formula & case & theory & remark & result \\
\hline
clean (001) surface of germanium with 2×1 periodicity & reaction GeH3CH3(g) → GeH2CH3* + H* (dissociative adsorption) at neighbouring atoms of two dimers in one row (bare Ge and bare Ge), 2.56 nm² surface cell & transition-state theory on HSE06-D3(BJ)//r2SCAN+rVV10 & r2SCAN+rVV10 missed its lab check on barriers & log10 of the rate of crossing the barrier in s⁻¹ (from the gas at 1 Torr, per free site, 300 °C) 0.5; log10 of the rate of crossing the barrier in s⁻¹ (from the gas at 1 Torr, per free site, 400 °C) 0.7; log10 of the rate of crossing the barrier in s⁻¹ (from the gas at 1 Torr, per free site, 500 °C) 0.8; log10 of the rate constant of crossing the barrier in s⁻¹ (from the adsorbed state, 300 °C) 5.8; log10 of the rate constant of crossing the barrier in s⁻¹ (from the adsorbed state, 400 °C) 6.8; log10 of the rate constant of crossing the barrier in s⁻¹ (from the adsorbed state, 500 °C) 7.5 \\
(101) surface of α-cristobalite SiO$_2$ with 4.9 F/nm² & ligand transfer F* + WCl6 → Cl* + WFCl5, which hands Cl to a top Si atom (originally bonded to 3 O and 1 F), 1.63 nm² surface cell & transition-state theory on ωB97M-V//r2SCAN+rVV10 & r2SCAN+rVV10 missed its lab check on barriers & log10 of the rate of crossing the barrier in s⁻¹ (from the gas at 1 Torr, per free site, 150 °C) -15.8; log10 of the rate of crossing the barrier in s⁻¹ (from the gas at 1 Torr, per free site, 250 °C) -12.8; log10 of the rate of crossing the barrier in s⁻¹ (from the gas at 1 Torr, per free site, 350 °C) -10.7; log10 of the rate constant of crossing the barrier in s⁻¹ (from the adsorbed state, 150 °C) -8.9; log10 of the rate constant of crossing the barrier in s⁻¹ (from the adsorbed state, 250 °C) -5.0; log10 of the rate constant of crossing the barrier in s⁻¹ (from the adsorbed state, 350 °C) -2.4 \\
H-terminated Si(100)-(2×1) (one H per dimer atom) & etch step (*Si)2(*SiH)Si• + BCl3(g) → (*Si)2(*SiH)SiCl + BCl2(g) (the dangling bond taking Cl from BCl3), 1.18 nm² surface cell & transition-state theory on r2SCAN+rVV10 & this method missed its lab check on barriers; semilocal DFT tends to lower or remove radicals' barriers; the products lie above the transition state & log10 of the rate of crossing the barrier in s⁻¹ (from the gas at 1 Torr, per free site, 25 °C) -8.5; log10 of the rate of crossing the barrier in s⁻¹ (from the gas at 1 Torr, per free site, 250 °C) -3.8; log10 of the rate of crossing the barrier in s⁻¹ (from the gas at 1 Torr, per free site, 600 °C) -1.1; log10 of the rate constant of crossing the barrier in s⁻¹ (from the adsorbed state, 25 °C) -5.6; log10 of the rate constant of crossing the barrier in s⁻¹ (from the adsorbed state, 250 °C) 2.5; log10 of the rate constant of crossing the barrier in s⁻¹ (from the adsorbed state, 600 °C) 6.8 \\